Computed values

GGA-PBEsol run on ordered CaS0.25Se0.75 in P4/mmm finished: elastic constant C33 = 122.9 GPa, elastic constant C44 = 28.44 GPa, Poisson's ratio (Hill average) = 0.226, longitudinal speed of sound in a polycrystal = 5.318 km/s, transverse speed of sound in a polycrystal = 3.164 km/s, elastic Debye temperature = 358.4 K